Computed values

SnNiPF in P4/mmm (under 8 GPa pressure) was studied in LDA, where its volume per atom equals 14.7 A^3/atom.